crystal & system & theory & strain-induced change in total energy [meV/atom] & mean in-plane stress σ_∥ (positive = tensile) [GPa] \\
\hline
corundum-type O3Rh2 & biaxially strained by +3% in the (0001) plane & PET-OMat-S (machine-learned potential) & 18.09 & 8.955 \\